Calculated properties

| formula | space group | functional | remark | enthalpy of mixing ΔH$_{mix}$ from the Cm end members In$_2$GaAlO$_6$ and Lu$_2$GaAlO$_6$ [meV/atom] |
|---|---|---|---|---|
| LuInGaAlO6 | Cm | PBE+D3(BJ) | doubtful: it includes the strain energy of another functional's geometry | -1.940 |